* 4H-SiC [P63mc, #186], tungsten-on-carbon substitution, 4H, h-site C, charge +3, 1 unpaired electron, W relaxed away from the site like an interstitial beside a vacancy, defect density 1e20 cm⁻³, without scattering by free carriers: r2SCAN + T-matrix and Boltzmann transport (remark: this method missed its lab check on dopants that give free carriers; the defect's scattering is probably a little low; leaves out scattering by the defect's spin or reorientation) mean phonon-defect scattering rate from the force-constant change alone (2 THz) 0.74 ns⁻¹, mean phonon-defect scattering rate from the force-constant change alone (3 THz) 5.8 ns⁻¹, mean phonon-defect scattering rate from the force-constant change alone (4 THz) 63 ns⁻¹, mean phonon-defect scattering rate from the force-constant change alone (6 THz) 78 ns⁻¹, mean phonon-defect scattering rate from the force-constant change alone (8 THz) 200 ns⁻¹, mean phonon-defect scattering rate from the force-constant change alone (12 THz) 220 ns⁻¹
* ZnInGaO4 [R3m, #160], antimony-on-indium substitution, ordered approximant, net defect charge +2 e, 1×10²⁶ defects/m³, e-ph scattering omitted: PBEsol (partly with r2SCAN force constants) + T-matrix and Boltzmann transport (remark: the same calculation in r2SCAN missed its lab check on dopants that give free carriers; the defect's scattering is probably a little low; the real, disordered material conducts heat much less well) mean phonon-defect scattering rate from the force-constant change alone (0.5 THz) 0.015 ns⁻¹, mean phonon-defect scattering rate from the force-constant change alone (1 THz) 0.22 ns⁻¹, mean phonon-defect scattering rate from the force-constant change alone (1.5 THz) 1.0 ns⁻¹, mean phonon-defect scattering rate from the force-constant change alone (2 THz) 3.8 ns⁻¹